First-principles data

crystal, space group, method, lowest zone-centre optic mode frequency (negative when imaginary) [1/cm]
SrPtSe6, P-1, PBEsol, 33.08